BaPbSn$_{2}$O$_{6}$ (space group Amm2, no. 38), +1.6% biaxial strain in (001), no Poisson relaxation | vdW-DF-C09 | strain energy 7.078 meV atom⁻¹ | average in-plane stress (tensile positive) 4.733 GPa
WP (space group P-6m2), -1.5% biaxial strain in the (0001) plane | PBEsol | lowest optical-branch frequency at the BZ center (negative for an imaginary mode) 408.2 cm^-1
In2AlPSb2 (space group Imm2) | PET-OMAD-S (machine-learned potential) | enthalpy of formation -0.12 eV atom⁻¹
Ni$_{2}$AlAs (space group Pmc2$_{1}$, no. 26), -1% isotropic strain within the (010) plane | PET-OMat-S (machine-learned potential) | V/N 13.4 A^3/atom